compound	symmetry	system	functional	remark	result
wurtzite gallium nitride	P6₃mc	P_N defect, charge +1, spin 1/2, about C1 symmetry, nucleus: Ga with 3 N at 1.92 to 1.93 Å and 1 P at 2.23 Å, 2.23 Å from the atom with the most spin	DD-PBE0 on HSE06 geometries	the isotropic part lacks core polarization	Fermi contact term for ⁶⁹Ga -49.1 MHz; ⁶⁹Ga anisotropic hyperfine parameter b (A∥ = a + 2b) 1.32 MHz
O-covered Mo(110) (0.50 ML, threefold sites, 2×1)	-	surface Mo atom (bonded to 2 O and 10 Mo, and to S of the adsorbate; 1.1 Å below the adsorbate-free surface's top heavy atom) beside reacted BuSH (split into C4H9S (on Mo) and H (on Mo)), coverage 0.89 per nm²	r²SCAN ΔSCF on r²SCAN+rVV10 geometries	its lab check passed, but had no case like this; other products may be lower	Mo 3d5/2 core-level binding energy relative to EF (calibrated against one experimental peak) 228.33 eV; Mo 3d5/2 BE shift from the substrate signal 0.43 eV; Mo 3d5/2 initial-state shift vs. the substrate line 0.54 eV; final-state (screening) contribution to the Mo 3d5/2 binding energy shift from the substrate line -0.11 eV
α-cristobalite SiO2(101) with 4.9 single silanols per nm²	-	reaction O-Sn(NMe2)3* + NH2 → O-Sn(NMe2)2(NMeCH2)* + NH3 (hydrogen abstraction by a radical; following O-H* + Sn(NMe2)4 → O-Sn(NMe2)3* + HNMe2; the grafted Sn is bonded to one O of the surface), 1.63 nm² cell	transition-state theory on ωB97M-V//r²SCAN+rVV10 with a CCSD(T) cluster correction	not checked against measurements; a lower path may exist; depends on whether the radical takes a hydrogen bond	log rate (base 10, s⁻¹ per free site) with the gas at 1 Torr as the initial state, at 100 °C 0.8; log rate (base 10, s⁻¹ per free site) with the gas at 1 Torr as the initial state, at 200 °C 1.3; log rate (base 10, s⁻¹ per free site) with the gas at 1 Torr as the initial state, at 300 °C 1.6; log rate (base 10, s⁻¹ per free site) with the gas at 1 Torr as the initial state, at 400 °C 1.9
Se–Os pair (neutral atoms, isolated)	-	lowest electronic state found, relative to the separate atoms	scalar-relativistic PBE0	not checked against measurements; lacks spin-orbit coupling, which matters here	E_int at R = 1.1 Å 126.4 eV; E_int at R = 1.2 Å 77.98 eV; E_int at R = 1.3 Å 47.41 eV; E_int at R = 1.4 Å 28.01 eV; E_int at R = 1.5 Å 15.65 eV; E_int at R = 1.6 Å 7.823 eV
the reaction Ir(CH2CHCH2)(CO)3* + H* → Ir(CO)3* + CH3CHCH2* on Al/Ir-terminated IrAl(110)	-	-	RPBE//rev-vdW-DF2	only an estimate, as no saddle converged	barrier height from the separately adsorbed reactants 0.64 eV
rutile TiO2 with 2 Al for Ti and 1 O vacancy in 16 formula units	-	lowest arrangement found, (100) film at +2% biaxial strain, space group P1, the ideal rutile cell's axes	PBEsol on r²SCAN+rVV10 geometries	not checked against measurements; the rutile cell can't hold a distortion that may lower it	mean Born effective charge Z*aa of O -2.65 e; avg. O Born effective charge (BEC, bb component) -2.80 e; mean O Born charge Z* parallel to the c axis -3.32 e
free-standing (011) slab of polar orthorhombic (Pca21) Hf₀.₅Zr₀.₅O₂ with 8 cation layers	-	polar axis c, Hf and Zr in alternate planes, with 2 H2O taken up on each face and 1 × (H⁺ taken off on the positive face and H⁺ added on the negative face) per 37 Å² cell	r²SCAN on r²SCAN+rVV10 geometries	not checked against measurements; rough, as the bare film leaves this phase	H₂O adsorption energy per cell relative to the bare film (negative = favorable) -5.243 eV
amorphous Si₃N₄ with 4.3 NH₂ and 4.3 NH per 100 Å² of surface	-	reaction N-H* + HfCl4 → N-HfCl3* + HCl at a full inhibitor layer of butyltrihydroxysilane (bound by Si(nBu)(OH)3 + NH2* → SiC4H11O3* + NH3; 3.4 per nm²), 1.16 nm² cell	r²SCAN+rVV10	not checked against measurements; an unconfirmed saddle; its edge-sharing tetrahedra may be unusually reactive; one patch of a glass that a learned potential made; the slab has a lower form	transition-state energy relative to the separated reactants 1.24 eV; activation barrier relative to the adsorbed state 2.30 eV; transition-state destabilization by the inhibitor (positive if raised), inhibited minus uninhibited surface at their respective best sites 2.53 eV
bare copper(111)	-	reaction Hf(MeCp)2Me(OMe) → Hf(MeCp)2(OMe)* + Me* (Hf(MeCp)2Me(OMe) = methoxo(methyl)bis(methylcyclopentadienyl)hafnium) at a full inhibitor layer of acetic acid (bound by AcOH → C2H3O2* + ½ H2; 6.7 per nm²), less one molecule per cell,, 1.48 nm² cell, gas at 10 Pa	transition-state theory on r²SCAN+rVV10	not checked against measurements; a product has no bond to the surface, and might desorb; an unconfirmed saddle; the inhibitors move aside, over an unknown barrier; the product can fall back, so it assumes a further step that takes 1 s; with estimated vibrations	log10 of the net rate per site in s⁻¹ at 150 °C, ignoring competing reactions -19.4; log10 of the net rate per site in s⁻¹ at 250 °C, ignoring competing reactions -18.6; log10 of the net rate per site in s⁻¹ at 350 °C, ignoring competing reactions -18.0
CH3Cl adsorbed on Mo/N-terminated β-Mo2N(001)	-	-	r²SCAN+rVV10//rev-vdW-DF2	the same calculation in rev-vdW-DF2 missed its lab check on binding energies	free energy of adsorption with harmonic vibrational contributions at 200 °C and 10 Pa 0.25 eV; free energy of adsorption with harmonic vibrational contributions at 300 °C and 10 Pa 0.46 eV; free energy of adsorption with harmonic vibrational contributions at 400 °C and 10 Pa 0.68 eV
heavily doped GaAs (F-43m) with 1.56% substitution of As by O ([O] = 3.4×10²⁰ cm⁻³)	-	periodic array of neutral dopants, at the undoped r2SCAN lattice	DFT (r2SCAN)	not checked against measurements	theoretical energy gap change attributable purely to doping-induced lattice strain 0.055 eV
Ca–Sn pair (neutral atoms, isolated)	-	lowest electronic state found, classical scattering by the repulsive part of the potential, by centre-of-mass energy	scalar-relativistic PBE0	not checked against measurements	momentum transfer cross-section σmt at a collision energy of 100 eV 4.70 Å²; momentum transfer cross-section σmt at a collision energy of 300 eV 2.76 Å²; momentum transfer cross-section σmt at a collision energy of 1000 eV 1.42 Å²; momentum transfer cross-section σmt at a collision energy of 3000 eV 0.707 Å²
post-reaction complex of the ligand exchange RhCl₃ + AlH₃ → RhHCl₂ + AlH₂Cl in the gas phase	-	singlet	ωB97X-D3(BJ)	-	overall charge on the first reactant's atoms by Hirshfeld (stockholder) partitioning -0.23 e
low-density amorphous InGaZnO₄ (5.24 g/cm³)	-	O atom (bonded to 1 In and 2 Ga; 3.82 Å from the defect) at an O vacancy (charge +2; the missing O was bonded to 2 Ga and 1 Zn; nearest metals Zn at 1.7 Å, Ga at 2.6 Å, Ga at 2.8 Å, Ga at 3.6 Å and Ga at 3.7 Å)	LAK on r²SCAN geometries	such values missed their lab check; a learned potential made the glass; includes a lasting rearrangement of the glass	¹⁷O quadrupole coupling constant (C_Q) 4.15 MHz
an isolated pair of neutral Ca and Kr atoms	-	lowest electronic state found, classical scattering by the repulsive part of the potential, by centre-of-mass energy	scalar-relativistic Hartree-Fock	not checked against measurements	momentum transfer cross-section σmt at a collision energy of 100 eV 4.65 Å²; momentum transfer cross-section σmt at a collision energy of 300 eV 2.59 Å²; momentum transfer cross-section σmt at a collision energy of 1000 eV 1.22 Å²; momentum transfer cross-section σmt at a collision energy of 3000 eV 0.589 Å²
a-Ga₂O₃	-	O atom (bonded to 3 Ga; 3.67 Å from the defect) at an O vacancy (charge +2; the missing O was bonded to 3 Ga; nearest metals Ga at 2.0 Å, Ga at 2.1 Å, Ga at 2.7 Å, Ga at 3.0 Å and Ga at 3.0 Å)	DFT (r2SCAN)	such values missed their lab check; a learned potential made the glass	¹⁷O quadrupole coupling constant (C_Q) 2.98 MHz; quadrupolar asymmetry 0.58